Formula & Space group & Method & me* [m0] \\
\hline
gadolinium tungsten oxide (Gd2WO6) & P2_12_12_1 & r2SCAN meta-GGA & 9.70 \\
Y3Au3Sb4 & I-43d & r2SCAN meta-GGA & 0.31 \\
cesium potassium indium chloride (Cs3KIn2Cl6) & C2/m & r²SCAN+rVV10 & 0.71 \\
C7H3NO4Zn & Pna2_1 & r²SCAN+rVV10 & 6.10 \\
barium strontium cobalt oxide (BaSr2CoO5) & I4/mcm & r²SCAN+U & 13.00 \\
mercury cadmium iodide (HgCdI2) & R3m & r²SCAN+rVV10 & 0.44 \\
Rb4HgP2S8 & P-1 & r²SCAN+rVV10 & 1.40 \\
Rb3V3O8 & P-3m1 & r²SCAN+U & 48.00 \\
C12H7F4I2NO & P-1 & r²SCAN+rVV10 & 3.10 \\
AlTeI & C2/m & r²SCAN+rVV10 & 0.36 \\
BaAgSbSe3 & P2_1/m & r²SCAN+rVV10 & 0.32 \\
dicalcium manganate (Ca2MnO4) & Pbam & r²SCAN+U & 1.80 \\
cesium calcium chromium iodide (Cs2CaCrI6) & C2/m & r²SCAN+U+rVV10 & 3.10 \\
Sm3MgAlS7 & P63 & r2SCAN meta-GGA & 1.70 \\
C8H16N2O4 & P2_1/c & r²SCAN+rVV10 & 18.00 \\
Ba2HfSeS3 & Immm & r²SCAN+rVV10 & 0.27 \\
potassium sodium hafnium fluoride (KNaHfF6) & P-31c & r2SCAN meta-GGA & 0.64 \\
beta-iron sesquioxide & - & r²SCAN+U & 32.00 \\
thallous thiocarbonate (Tl2CS3) & C2/c & r²SCAN+rVV10 & 0.79 \\
Rb2GeBr2Cl4 & I4/mmm & r²SCAN+rVV10 & 0.46 \\
α-titanium nitride bromide & - & r²SCAN+rVV10 & 0.42 \\
rock-salt aluminium nitride & - & r2SCAN meta-GGA & 0.42 \\
francium zinc fluoride (Fr2ZnF6) & Fm-3m & r2SCAN meta-GGA & 21.00 \\
KNa2AsO4 & I-42m & r2SCAN meta-GGA & 0.47 \\